[rev-vdW-DF2] an adlayer of atomic Cl on Mo(110), 1.12 nm² cell: work function Φ at 7.1 nm⁻² = 4.63 eV, average Bader charge per adsorbate at a coverage of 7.1 nm⁻² = -0.57 e, work function Φ at 8.0 nm⁻² = 4.59 eV, average Bader charge per adsorbate at a coverage of 8.0 nm⁻² = -0.56 e, work function Φ at 8.9 nm⁻² = 4.63 eV, average Bader charge per adsorbate at a coverage of 8.9 nm⁻² = -0.55 e